DFT (PBE) predicts that Ga5AlAs6 (space group Cm) (+1% biaxial strain in the (001) plane, other dimensions held) has a strain energy of 2.154 meV/atom and an average in-plane stress (tensile positive) of 1.440 GPa.
r2SCAN+D4 predicts that trigonal Zn$_{3}$In$_{2}$S$_{6}$ (space group P3m1) (ε$_{biax}$ = +1.2% in the (0001) plane) has a strain energy of 2.339 meV/atom and an average in-plane stress (tensile positive) of 1.436 GPa.
DFT (PBEsol) predicts that monoclinic AlTaO$_{4}$ (space group C2/m) (ε$_{biax}$ = -3% in the (001) plane) has a strain energy of 29.15 meV/atom and an average in-plane stress (tensile positive) of -13.35 GPa.
PET-MAD-S 1.6 (machine-learned potential) predicts that tetragonal Nb$_{2}$CN (space group P4/nmm) (uniaxially strained by +4.5% along [001]) has a strain energy of 27.14 meV/atom and a stress along the uniaxial loading direction (positive for tension) of 15.46 GPa.
Stillinger-Weber (force field) predicts that a sheet of WSeS (+0.75% uniaxial strain along a shortest lattice vector) has a strain energy of 0.632 meV/atom and an in-plane uniaxial stress (+ tensile, − compressive) of 0.907 N/m.
MACE-MPA-0 (machine-learned potential) gives orthorhombic In$_{2}$GaP$_{3}$ (space group Imm2) (+1.5% uniaxial deformation along [100], cell otherwise fixed) a strain energy of 1.985 meV/atom and a stress along the uniaxial loading direction (positive for tension) of 1.691 GPa.
PET-MAD-S 1.6 (machine-learned potential) predicts that cubic Hf$_{4}$Co$_{7}$Ge$_{6}$ (space group Im$\bar{3}$m) (ε$_{biax}$ = -1.5% in the (001) plane) has a strain energy of 6.683 meV/atom and an average in-plane stress (tensile positive) of -5.239 GPa.
rigid-ion Morse (force field) gives orthorhombic SnGeO$_{4}$ (space group Cmmm) (shear strain of +1.5% between the [100] and [001] directions) a strain energy of 1.585 meV/atom and a shear stress τ of 3.183 GPa.
DFT (PBEsol) gives orthorhombic Ta$_{2}$AsP (space group Imm2) (ε$_{biax}$ = -0.8% in the (100) plane) a strain energy of 2.209 meV/atom and an average in-plane stress (tensile positive) of -2.694 GPa.
SevenNet-0 (machine-learned potential) predicts that rutile GeO$_{2}$ (space group P4$_{2}$/mnm) (ε$_{biax}$ = -3% in the (001) plane) has a strain energy of 17.26 meV/atom and an average in-plane stress (tensile positive) of -9.914 GPa.
EAM (force field) gives tetragonal AgCu (space group P4/mmm) (uniaxially strained by +3% along [001]) a strain energy of 3.285 meV/atom and a stress along the uniaxial loading direction (positive for tension) of 2.432 GPa.
DFT (PBE) predicts that orthorhombic ZnGePAs (space group I2$_{1}$2$_{1}$2$_{1}$) (uniaxially strained by -2% along [010]) has a strain energy of 2.172 meV/atom and a stress along the uniaxial loading direction (positive for tension) of -1.529 GPa.
DFT (PBE) predicts that Hf3ZrO8 (space group Pmm2) (+3% uniaxial strain along [010]) has a strain energy of 6.278 meV/atom and a stress along the uniaxial loading direction (positive for tension) of 6.011 GPa.
MACE-MPA-0 (machine-learned potential) predicts that monoclinic Sn$_{4}$S$_{5}$Se$_{3}$ (space group Cm) (uniaxially strained by +0.8% along [100]) has a strain energy of 0.277 meV/atom and a stress along the uniaxial loading direction (positive for tension) of 0.441 GPa.
rev-vdW-DF2 predicts that trigonal SnGeS$_{4}$ (space group P$\bar{3}$m1) (shear strain of +3.38% between the [11$\bar{2}$0] and [0001] directions) has a strain energy of 0.766 meV/atom and a shear stress τ of 0.341 GPa.
DFT (PBEsol) predicts that rhombohedral Cd$_{2}$TiSnO$_{6}$ (space group R3) (ε$_{biax}$ = -1.6% in the (0001) plane) has a strain energy of 7.082 meV/atom and an average in-plane stress (tensile positive) of -5.119 GPa.
PBE+D3 gives BiSb7Te12 (space group R3m) (+1% biaxial strain in the (0001) plane) a strain energy of 1.444 meV/atom and an average in-plane stress (tensile positive) of 0.693 GPa.
DFT (PBEsol) predicts that Ga3AsSb2 (space group I-4m2) (+2.4% uniaxial strain along [001]) has a strain energy of 2.927 meV/atom and a stress along the uniaxial loading direction (positive for tension) of 1.570 GPa.
SevenNet-l3i5 (machine-learned potential) gives tetragonal YSi$_{2}$TaO$_{8}$ (space group I$\bar{4}$m2) (uniaxially strained by +2% along [100]) a strain energy of 4.464 meV/atom and a stress along the uniaxial loading direction (positive for tension) of 6.101 GPa.
CHGNet 0.3.0 (machine-learned potential) predicts that BaTiO3 (space group Pm) (+1% biaxial strain in the (001) plane) has a strain energy of 2.083 meV/atom and an average in-plane stress (tensile positive) of 0.732 GPa.
DFT (PBEsol) predicts that rhombohedral ZnSiN$_{2}$ (space group R$\bar{3}$m) (ε$_{biax}$ = -3% in the (0001) plane) has a strain energy of 32.91 meV/atom and an average in-plane stress (tensile positive) of -21.88 GPa.
PET-OMat-S (machine-learned potential) gives rhombohedral CaCdF$_{4}$ (space group R$\bar{3}$m) (ε$_{biax}$ = +1.5% in the (10$\bar{1}$0) plane) a strain energy of 2.134 meV/atom and an average in-plane stress (tensile positive) of 1.652 GPa.
DFT (PBEsol) gives chalcopyrite ZnSiAs2 (space group I-42d) (-1% biaxial strain in the (001) plane) a strain energy of 1.638 meV/atom and an average in-plane stress (tensile positive) of -1.192 GPa.
SevenNet-l3i5 (machine-learned potential) predicts that orthorhombic HfTi$_{3}$O$_{8}$ (space group Cmmm) ((001) biaxial strain, ε$_{∥}$ = +1%, ε$_{⊥}$ = 0) has a strain energy of 2.962 meV/atom and an average in-plane stress (tensile positive) of 4.123 GPa.